vdW-DF-C09 gives Ni5Ga6 [Immm] (remark: doubtful: it includes the strain energy of another functional's geometry) an E_form of -0.36 eV atom⁻¹.
HSE06 gives MnMoRu2Ta2 [I4mm, #107] (remark: doubtful: it includes the strain energy of another functional's geometry) an E_form of 0.03 eV atom⁻¹.